First-principles data

With r2SCAN, we obtain for monoclinic In2Mg3Ba4 (C2/m) a heat of formation of -0.3 eV per atom.